{"formula": "γ-indium(III) selenide", "case": "substitutional Zn on the In site (5-fold site), 1 in 12", "xc": "PBEsol+D3(BJ)", "computed widest gap in the density of states around EF [eV]": 0.896, "computed energy separation between the highest filled and lowest empty states [eV]": 0.000, "expt.": "undoped In2Se3 (γ, P61): band gap 1.81 eV"}
{"formula": "chromium disilicide (CrSi₂)", "sg": "I4/mmm", "case": "neutral Cr-on-Si antisite defect, 27-atom cell, Cr-rich", "xc": "GGA-PBE", "E_f [eV]": 1.55}
{"formula": "nickel disilicide (NiSi₂)", "sg": "Fm-3m", "xc": "WC", "D(E) averaged from about 0.4 eV below to about 0.4 eV above EF [states/eV per atom]": 0.287}
{"formula": "TaSiC₂", "sg": "P3m1", "case": "substitutional Nb on the Ta site, 1 in 9", "xc": "r²SCAN", "substitutional energy [eV]": 0.12}
{"formula": "WCrGe₂Si₂", "sg": "Amm2", "case": "(010) surface plane, 9.1 Å film", "xc": "GGA-PBE", "remark": "doubtful", "γ_surf [J m-2]": 1.80}
{"formula": "MgZnO₂", "sg": "Cm", "xc": "r²SCAN", "mean atomic volume [Å^3/atom]": 11.8}
{"formula": "ScInN₂", "sg": "Pmm2", "case": "neutral missing N atom (site 2 of 6), 24-atom cell, from the pure elements", "xc": "r²SCAN", "E_f [eV]": 3.52}
{"formula": "IrCuAl₄", "sg": "I422", "xc": "PET-MAD-S 1.6 (machine-learned potential)", "min. optical phonon freq. at Γ (imag. as negative) [cm-1]": 144.3}